revTPSS predicts that In4AlP3As2 [Imm2] has a hole mass (harmonic mean over directions) of 0.334 m_e and a median energy of the optical transitions of 3.968 eV.

r2SCAN+D3(BJ) gives ZnSeO4 [I41/a, tetragonal] (uniaxially strained by +1.5% along [100]) a median energy of the optical transitions of 9.731 eV.